Calculated properties

Crystal & System & Method & Pb–O(ligand) bond length [Å] & Length of the shortest Pb–OH₂ bond [Å] & Longest Pb–water bond distance [Å] \\
\hline
aqueous [Pb(H3SiO4)(H2O)3]⁺ & distorted seesaw, singlet, ligand bound by 1 O, protonated at O ×3; ligand, in any protonation state: silicate & B3LYP-D4/C-PCM with no outer waters & 2.258 & 2.527 & 2.621 \\